Crystal; Space group; Method; Calculated band gap [eV]
Hg2Te2Se3S; Cm; CAM-B3LYP+SOC; 3.4